Simulation summary

At the PBEsol ΔSCF on r²SCAN+rVV10 geometries level, a surface Hf atom (bonded to 6 O, and to O of the adsorbate; 3.1 Å below the adsorbate-free surface's top heavy atom) beside intact adsorbed SOCl2 on amorphous HfO2 with 6.7 OH per nm² (coverage 0.84 per nm²) (remark: its lab check passed, but had no case like this; one small patch, and a learned potential made the glass; its calibration, in a metal, may not carry over; at best metastable, as a reacted form is lower; less sure for a transition metal in a compound) shows a Hf 4f7/2 core ionization energy (relative to the vacuum level of the surface with no adsorbate, calibrated using one experimental peak) of 20.57 eV.